{"compound": "Zn2MgS2Se", "space_group": "P3m1, no. 156", "method": "PBE", "frequency of the lowest Γ-point optical mode (negative values denote imaginary frequencies) [cm^-1]": 56.56}
{"compound": "inverse perovskite lithium barium fluoride", "system": "+3% [110]/[001] shear strain", "method": "optB88-vdW", "frequency of the lowest Γ-point optical mode (negative values denote imaginary frequencies) [cm^-1]": 126.7}
{"compound": "Fe4ZnB4Si", "space_group": "Cmmm", "system": "no spin", "method": "PBEsol", "cell volume per atom [Å3/atom]": 8.5}
{"compound": "CaCd2P2", "space_group": "P-3m1", "system": "-1% biaxial strain in the (0001) plane", "method": "GLLB-SC", "harmonic mean of the directional hole effective masses [m_e]": 0.242}
{"compound": "AlInO3", "space_group": "R3c, no. 161", "system": "+1% (0001) biaxial strain", "method": "PBE", "total energy per atom referenced to zero strain [meV atom⁻¹]": 2.630, "half-trace of the in-plane stress tensor (compression negative) [GPa]": 4.245}
{"compound": "ZrNbO4", "space_group": "P-4m2, no. 115", "system": "+1.2% (001) biaxial strain", "method": "r²SCAN", "remark": "doubtful: the average over energy may be far from the value at the Fermi level itself, and can even change the other way", "average DOS within approximately ±0.2 eV of the Fermi level [states/eV per atom]": 0.641}
{"compound": "BN", "system": "sheet", "method": "r²SCAN", "EA [eV]": 0.80}
{"compound": "cristobalite-like GeSe2", "space_group": "I-42d", "method": "LDA", "average electron effective mass [m_e]": 0.55}